DFT results

monoclinic O2Zr (P21/c, no. 14), substitutional beryllium impurity at the zirconium site (Be_Zr), charge -1, spin 1/2, about C1 symmetry, nucleus: Be with 3 O at 1.53 to 1.57 Å and 1 Zr at 2.61 Å, part of the defect, 3.27 Å from the atom with the most spin
functional: HSE06
remark: this charge is never the stable one
smallest in absolute value of the three ⁹Be principal hyperfine couplings: 0.34 MHz
middle in absolute value of the three ⁹Be principal hyperfine couplings: 0.39 MHz
largest-magnitude principal ⁹Be hyperfine value: -0.39 MHz